DFT results

## film of Co2MnSi (111) on GaGeTe (0001)
r²SCAN+rVV10 results
remark: this method failed a lab check: work of separation
separation work: 1.32 J m-2

## film of Rb2Se3 (010) on NaCl (100)
r²SCAN+rVV10 results
separation work: 0.295 J m-2
shortest film–substrate distance: 3.11 Å
interface dipole potential: -0.820 eV

## Pnma PdSi(111) on P-3m1 ZrS2(0001)
r²SCAN+rVV10 results
remark: this method failed a lab check: work of separation
separation work: 0.789 J m-2

## film of Ta2N (0001) on HfMo2 (111)
r²SCAN+rVV10 results
separation work: 6.67 J m-2
shortest film–substrate distance: 2.73 Å
ΔΦ (Ta2N relative to HfMo2): 0.114 eV